First-principles data

W2O3I4 (P-1), Te substituting for I (site 3 of 3), 1 in 16; r2SCAN+rVV10; substitution energy E_sub: 1.09 eV
Ga2 Mg1 Zr1 (P4/mmm, no. 123), neutral N interstitial, 32 atoms per supercell; MGGAC; density of states within about 0.4 eV of the Fermi energy: 0.310 states/eV per atom
Hf1 S2 Se8 Sn4 (P3m1, no. 156), S-site P (site 2 of 2), x_P = 12.5%; HSE06+D3(BJ); computed E_LUMO − E_HOMO: 0.320 eV; total spin moment per cell: 1 μB; highest spin magnetic moment among all atomic sites: 0.291 μB
Cl6 In2 Zr1 (C2/m, no. 12); PBEsol; softest optical mode frequency at q = 0 (negative if unstable): -41.97 cm-1; mean high-frequency relative permittivity: 4.328; long-wavelength index of refraction (isotropic average): 2.080